Computed values

formula  symmetry  case  method  remark  result
Nb₂Co₂GaBi  I4̄2d  neutral niobium vacancy defect (VNb), simulation box of 24 atoms  DFT (PBEsol)  doubtful: the moment doesn't fit the electron count, so bands are partly filled on this k-mesh  net μ_spin per cell 0.877 μB; largest atomic spin magnetic moment 0.231 μB
Na₂LaSbTe₄  P2/m  bismuth on the tellurium site (BiTe) (next to 1 La, 3 Na and 2 Sb), site fraction 1/16  DFT (PBEsol)  doubtful: the moment doesn't fit the electron count, so bands are partly filled on this k-mesh  net μ_spin per cell 0.832 μB; largest atomic spin magnetic moment 0.219 μB
KTl  P6₃/mmc  lead on the thallium site (PbTl) (site 1 of 2), site fraction 1/16  vdW-DF2  doubtful  net μ_spin per cell 0.008 μB; largest atomic spin magnetic moment 0.000 μB
BaOsCoO₆  P312  neutral oxygen vacancy defect (VO), simulation box of 27 atoms  r2SCAN+rVV10  doubtful  net μ_spin per cell 1 μB; largest atomic spin magnetic moment 1.053 μB
Al3NP2  Imm2  Ge substituting for N, 1 in 9  r2SCAN+D3(BJ)  -  net μ_spin per cell 0.926 μB; largest atomic spin magnetic moment 0.212 μB
MnHfAs₂O₈  I4̄m2  neutral oxygen vacancy defect (VO) (2-fold site), simulation box of 36 atoms  r2SCAN meta-GGA  not the ground state  net μ_spin per cell 15 μB; largest atomic spin magnetic moment 4.431 μB
KBa₄Bi₃O  I4/mcm  neutral oxygen vacancy defect (VO), simulation box of 36 atoms  DFT (PBEsol)  doubtful: it relaxed to a cell whose proportions differ from the given one's by over 8%  net μ_spin per cell 0.248 μB; largest atomic spin magnetic moment 0.026 μB
Ag2IrF6  P-31m  Co substituting for Ag, 1 in 6  HISS  -  net μ_spin per cell 5 μB; largest atomic spin magnetic moment 2.774 μB
Ba₃NbFe₂O₉  P3̄m1  cobalt on the iron site (CoFe), site fraction 1/4  HSE03  -  net μ_spin per cell 17 μB; largest atomic spin magnetic moment 3.948 μB
Sc₅In₃N₈  Amm2  neutral scandium vacancy defect (VSc) (site 3 of 3), simulation box of 32 atoms  DFT (PBEsol)  doubtful  net μ_spin per cell 0.082 μB; largest atomic spin magnetic moment 0.010 μB
Sn₃Br₂I₄  P3̄m1  selenium on the bromine site (SeBr), doped with 25% selenium  optB88-vdW  doubtful  net μ_spin per cell 0.483 μB; largest atomic spin magnetic moment 0.154 μB
Cr2TiO4  C2/c  neutral O vacancy, 28-atom cell  BEEF-vdW  -  net μ_spin per cell 0.002 μB; largest atomic spin magnetic moment 3.508 μB
Mg₂Zn₂S₃Te  P3m1  neutral interstitial fluorine (Fᵢ), simulation box of 32 atoms  PBEsol+D3(BJ)  doubtful: the moment doesn't fit the electron count, so bands are partly filled on this k-mesh  net μ_spin per cell 0.556 μB; largest atomic spin magnetic moment 0.137 μB
Cd₃In₂O₆  R3m  phosphorus on the oxygen site (PO) (site 3 of 6), doped with 5.56% phosphorus  r2SCAN+D3(BJ)  -  net μ_spin per cell 1 μB; largest atomic spin magnetic moment 0.367 μB
LuCuO₂  R3̄m  zirconium on the lutetium site (ZrLu), site fraction 1/7  r2SCAN+D3(BJ)-ATM  -  net μ_spin per cell 0.998 μB; largest atomic spin magnetic moment 0.322 μB
1T-PtS₂  -  iron on the platinum site (FePt), doped with 11.1% iron  r2SCAN+SOC  doubtful: the moment doesn't fit the electron count, so bands are partly filled on this k-mesh  net μ_spin per cell 1.476 μB; largest atomic spin magnetic moment 1.421 μB; largest orbital moment magnitude on any atom 0.071 μB
InHS  P-1  Sb substituting for S, 1 in 8  r2SCAN+D4  -  net μ_spin per cell 1 μB; largest atomic spin magnetic moment 0.236 μB
rhombohedral LaGaO₃  R3̄c  neutral lanthanum vacancy defect (VLa), simulation box of 30 atoms  PBEsol+D3  -  net μ_spin per cell 3 μB; largest atomic spin magnetic moment 0.616 μB
FeSi2  Cmce  Ir substituting for Si (site 2 of 2), 1 in 16  optB88-vdW  -  net μ_spin per cell 0.980 μB; largest atomic spin magnetic moment 0.457 μB
TiMn2O6  P-31m  neutral Mn vacancy, 27-atom cell  DFT (PBEsol)  not the ground state  net μ_spin per cell 11 μB; largest atomic spin magnetic moment 2.301 μB
Pb₃Ga₃Ge₂SbO₁₄  P321  copper on the lead site (CuPb), site fraction 1/6  DFT (PBEsol)  -  net μ_spin per cell 1 μB; largest atomic spin magnetic moment 0.588 μB
Cd₂SSe  P4̄m2  phosphorus on the selenium site (PSe), site fraction 1/8  DFT-LDA  doubtful  net μ_spin per cell 0.327 μB; largest atomic spin magnetic moment 0.163 μB
ZrGeO4  I41/a  Re substituting for Ge, 1 in 8  WC  -  net μ_spin per cell 1 μB; largest atomic spin magnetic moment 0.650 μB
Li₂MnTeO₆  C2  neutral interstitial hydrogen (Hᵢ), simulation box of 30 atoms  r2SCAN meta-GGA  -  net μ_spin per cell 10 μB; largest atomic spin magnetic moment 3.386 μB